RuRh [R-3m]
functional: LDA
electronic DOS in a window of about ±0.2 eV centered on the Fermi energy: 0.986 states/eV per atom
avg. Fermi velocity v_F: 6.387 10⁵ m/s

Na2ReCl6 [Fm-3m]
functional: WC
total magnetic moment per atom: 0.33 Bohr magnetons per atom

Sr2CdGeO5 [Pmm2], on the lattice of Ba2CdGeO5
functional: r2SCAN
electronic DOS in a window of about ±0.2 eV centered on the Fermi energy: 0.133 states/eV per atom

Al2SbBi [Pm], Pm configuration, 44% heteroatomic pairs
functional: SCAN
remark: doubtful: it includes the strain energy of another functional's geometry
enthalpy of formation: -0.09 eV atom⁻¹

In2ScAlN4 [Pm]
functional: PBEsol
electron effective mass: 0.16 m_e

baddeleyite (ZrO2), ε_biax = +2.25% in the (001) plane
functional: SevenNet-l3i5 (machine-learned potential)
total energy per atom referenced to zero strain: 13.27 meV per atom
average in-plane stress (σ_xx + σ_yy)/2 (tensile > 0): 7.551 GPa

Pb2TiHfO6 [Pmm2], -3% biaxial strain in the (001) plane, other dimensions held
functional: optB88-vdW
remark: doubtful
harmonic mean of the directional hole effective masses: 0.460 m_e

NbMoSe2Te2 [P3m1]
functional: LDA
remark: doubtful: it includes the strain energy of another functional's geometry
enthalpy of formation: -0.56 eV atom⁻¹